formula	symmetry	functional	result
Nb6VAu	Cmmm, No. 65	r²SCAN	quadrupole coupling size (Au) 111 MHz; highest NQR line (Au) 55.6 MHz
Cs2Pa3OsO12	R-3m, No. 166	r²SCAN	quadrupole coupling size (Os) 509 MHz; highest NQR line (Os) 290 MHz